Formula; Symmetry; Case; Method; Remark; Result
baddeleyite-type HfO2; -; defect pair of O-site N and Hf-site Nb, charge -1, spin 1/2, on the O site with 4 Hf at a mean 2.20 Å, about C1 symmetry, nucleus: O with 2 Hf at 2.03 to 2.12 Å and 1 Nb at 2.10 Å, 2.1 Å from the atom with the most spin; PBEsol on HSE06 geometries; -; "isotropic ¹⁷O hyperfine coupling a 4.11 MHz; axial ¹⁷O hyperfine coupling b (A∥ = a + 2b) -2.44 MHz; net spin on the atom (in its Voronoi cell) 0.030 electrons"
rutile TiO2; P42/mnm; Tc on Ti's site, charge +1, spin 1, about C2 symmetry, nucleus: O with 1 Tc at 1.90 Å and 2 Ti at 2.03 to 2.07 Å, 1.9 Å from the atom with the most spin, mean of 2 alike; HSE06 hybrid DFT; -; "isotropic ¹⁷O hyperfine coupling a 1.04 MHz; axial ¹⁷O hyperfine coupling b (A∥ = a + 2b) -6.19 MHz; quadrupole coupling eQVzz/h of ¹⁷O -1.79 MHz; field-gradient asymmetry η 0.29; net spin on the atom (in its Voronoi cell) 0.035 electrons; net p spin on the atom (in its PAW sphere) 0.010 electrons"
monoclinic ZrO2; P21/c; In on Zr's site, charge +1, spin 1, about C1 symmetry, nucleus: O with 2 Zr at 2.08 to 2.13 Å and 1 O at 2.32 Å, 2.98 Å from the atom with the most spin; r²SCAN on HSE06 geometries; "a lower, rearranged state exists; in a test radical the isotropic part was over 25% off the all-electron value"; "isotropic ¹⁷O hyperfine coupling a -39.7 MHz; axial ¹⁷O hyperfine coupling b (A∥ = a + 2b) -45.7 MHz"
alpha-Al2O3; R-3c; Ir on Al's site, charge +1, spin 1/2, about C3 symmetry, nucleus: O with 4 Al at 1.85 to 1.97 Å, 4.38 Å from the atom with the most spin, mean of 3 alike; HSE06 hybrid DFT; -; "isotropic ¹⁷O hyperfine coupling a -1.44 MHz; axial ¹⁷O hyperfine coupling b (A∥ = a + 2b) -0.55 MHz; quadrupole coupling eQVzz/h of ¹⁷O 2.34 MHz; field-gradient asymmetry η 0.39; net spin on the atom (in its Voronoi cell) 0.002 electrons; net p spin on the atom (in its PAW sphere) 0.002 electrons"
ordered Hf0.5Zr0.5O2; #7; Hf-site Cr, polar orthorhombic phase, Hf and Zr in alternate (001) planes, charge -2, spin 2, about C1 symmetry, nucleus: O with 2 Zr at 2.06 to 2.18 Å and 1 Hf at 2.11 Å, 2.5 Å from the atom with the most spin; PBEsol on HSE06 geometries; -; "isotropic ¹⁷O hyperfine coupling a -7.98 MHz; axial ¹⁷O hyperfine coupling b (A∥ = a + 2b) -1.01 MHz; net spin on the atom (in its Voronoi cell) 0.044 electrons"
MgO; #225; defect pair of Mg-site B and an O monovacancy, charge +2, spin 1/2, about Cs symmetry, nucleus: O with 6 Mg at 2.08 to 2.13 Å, 2.08 Å from the atom with the most spin, mean of 2 alike; r²SCAN on HSE06 geometries; in a test radical the isotropic part was over 25% off the all-electron value; "isotropic ¹⁷O hyperfine coupling a -20.3 MHz; axial ¹⁷O hyperfine coupling b (A∥ = a + 2b) -3.73 MHz"
monoclinic Ga2O3; -; defect pair of Ga-site Ca and a Li interstitial defect, charge +1, spin 1/2, on the Ga site with 6 O at a mean 2.00 Å, about C1 symmetry, nucleus: O with 3 Ga at 1.84 to 1.97 Å, 2.78 Å from the atom with the most spin; PBEsol on HSE06 geometries; -; "isotropic ¹⁷O hyperfine coupling a -11.8 MHz; axial ¹⁷O hyperfine coupling b (A∥ = a + 2b) -18.8 MHz; quadrupole coupling eQVzz/h of ¹⁷O 3.16 MHz; net spin on the atom (in its Voronoi cell) 0.119 electrons"
quartz (SiO2); #154; defect pair of Si-site As and Si-site Ga, charge +1, spin 1/2, about C1 symmetry, nucleus: O with 2 Si at 1.59 to 1.64 Å, 2.54 Å from the atom with the most spin; r²SCAN on HSE06 geometries; "HSE06, which gave the structure, may spread the hole too far; in a test radical the isotropic part was over 25% off the all-electron value"; "isotropic ¹⁷O hyperfine coupling a -6.24 MHz; axial ¹⁷O hyperfine coupling b (A∥ = a + 2b) -12.9 MHz"